* Ca2Mn2P2N (010) surface (C2/m), 3.7 Å film: r²SCAN density of states within about 0.2 eV of the Fermi level 0.375 states/eV per atom
* Ta5W4Cu (101) surface (P4/mmm), 12.6 Å film: SG4 density of states within about 0.2 eV of the Fermi level 0.857 states/eV per atom
* BaRuP (100) surface (P4/nmm), 4.0 Å film: GGA-PBEsol (remark: doubtful) density of states within about 0.2 eV of the Fermi level 1.137 states/eV per atom
* MoPd8 (110) surface (I4/mmm), 11.6 Å film: r²SCAN density of states within about 0.2 eV of the Fermi level 0.880 states/eV per atom
* LaMnRuP2 (100) surface (I-4m2), 4.0 Å film: HSE density of states within about 0.2 eV of the Fermi level 0.139 states/eV per atom, spin polarisation near the Fermi level 62.18 %, largest spin moment on one atom 3.202 μB
* ZrAgAl (11-20) surface (P-6m2), 4.5 Å film: r²SCAN density of states within about 0.2 eV of the Fermi level 1.287 states/eV per atom
* Nb2CN (11-20) surface (P63/mmc), 7.8 Å film: r2SCAN+SOC density of states within about 0.2 eV of the Fermi level 0.513 states/eV per atom
* MoRh3Zn2 (P4/mmm): HSE density of states within about 0.2 eV of the Fermi level 0.448 states/eV per atom
* PtCuZn3 (001) surface (C2/c), 4.3 Å film: HSE (remark: doubtful) density of states within about 0.2 eV of the Fermi level 0.300 states/eV per atom
* MgFe2 (P63/mmc), (10-10) surface, 12.4 Å film: r²SCAN density of states within about 0.2 eV of the Fermi level 0.654 states/eV per atom, spin polarisation near the Fermi level -52.84 %, largest spin moment on one atom 3.030 μB
* W3GeSi5 (I4mm): r²SCAN density of states within about 0.2 eV of the Fermi level 0.079 states/eV per atom
* La2AsTe (11-20) surface (R-3m), 11.0 Å film: HSE12 density of states within about 0.2 eV of the Fermi level 0.317 states/eV per atom